DFT results

gas-phase reaction GaEt → GaH + C2H4 by PBE0-D3(BJ) (remark: not checked against measurements) -> ΔH(298 K) of reaction 129.3 kJ mol⁻¹, ΔrS(298 K, 1 bar) 120 J/(mol K)
hydrogen interstitial close to the amorphous Al<sub>2</sub>O<sub>3</sub>/amorphous InGaZnO<sub>4</sub> interface, depth of 5.2 Å in amorphous Al<sub>2</sub>O<sub>3</sub> from interface 2, 1 O neighbor(s) in charge state +1, 3 Al neighbor(s) in charge state -1 by HSE (remark: one site in one model; this method missed its lab check) -> A<sub>iso</sub>(1H) of the atom with the highest spin population, q = 0 1309.0 MHz
gas-phase dissociation Y(EtCp)3⁻ → Y(EtCp)2⁻ + EtCp by ωB97M-V//ωB97X-D3(BJ) (remark: not checked against measurements; spin-contaminated; more diffuse functions might bind the anion more) -> E<sub>diss</sub> at 0 K 4.08 eV
N in place of one Si atom 5.4 Å below the Si-terminated C49-TiSi2(021) surface, axes a < c < b, N relaxes off the site by rev-vdW-DF2 (remark: this method missed its lab check on pure metals; the real surface would probably be partly covered by its own adatoms) -> E<sub>subst</sub> for N replacing Si, with μ(N) = E(NH<sub>3</sub>, gas) − (3/2)E(H<sub>2</sub>, gas) and μ(Si) = E(solid Si) per atom 2.26 eV
hydroxylated α-Al2O3(1-102), with 4.1 terminal OH and 4.1 bridging OH per nm², Cl atom (in Cl3Hf; bonded to Hf) of the adsorbed product of the step O-H* + HfCl4 → O-HfCl3* + HCl, coverage 0.82 per nm² by r2SCAN on r2SCAN+rVV10 geometries (remark: the product may have lower forms) -> Bader atomic charge q(Cl) in the electronic ground state -0.64 e, atoms-in-molecules (AIM) charge on Cl with the core vacancy present and its charge counted 0.09 e, Bader electrons gained by the adsorbate upon core-hole creation (overestimates the charge transfer) 0.23
Ta at the Σ11 (113)[1-10] symmetric tilt grain boundary in fcc Cu, substituting for Cu, 3.14 solute atoms per nm² by r²SCAN -> d<sub>min</sub>(Ta-Cu) 2.56 angstrom, Bader charge q<sub>B</sub> of the Ta impurity 1.19 e, solute-induced expansion normal to the boundary (relative to the clean boundary) 0.15 angstrom
gaseous Ir(MeCp)(C2H4), name: (ethylene)(methylcyclopentadienyl)iridium by PBE0-D3(BJ)//ωB97X-D3(BJ) (remark: not checked against measurements) -> ionisation energy (vertical) 6.94 eV, adiabatic ionisation energy 6.65 eV, E(neutral) − E(anion) with both at the neutral equilibrium geometry 0.48 eV, adiabatic electron affinity (AEA) 0.77 eV, first VDE of the corresponding monoanion 1.02 eV
the reaction RhCp(CO)2(g) → Rh(s) + 19/4 C(s) + CO2(g) + 5/4 CH4(g) by r2SCAN+rVV10//rev-vdW-DF2 (remark: this method missed its lab check, putting depositions too far uphill) -> electronic reaction energy ΔE<sub>r</sub> -3.61 eV, free energy change of the reaction at 200 °C, 1 bar of each gas -4.04 eV, free energy change of the reaction at 300 °C, 1 bar of each gas -4.12 eV, free energy change of the reaction at 400 °C, 1 bar of each gas -4.20 eV